First-principles data

Crystal  Case  Method  Interatomic distance r(In-P) for the bond to the departing group [Å]
Int-1 in the solution-phase oxidation of the In-P bond in the InP model In(OH)₂(H₂O)-PH₂ by H₂O₂ in water  1 further explicit water, etchant at 1 mol/L, multistep oxidation; at this point: with the bond whole and no new group other than water on the metal after the oxidant has split  B3LYP-D4/C-PCM  2.546